Ruddlesden–Popper Nd2O5S2Ti2 by r²SCAN => neodymium phonon band centre 138 1/cm, titanium phonon band centre 296 1/cm, oxygen phonon band centre 394 1/cm, sulfur phonon band centre 252 1/cm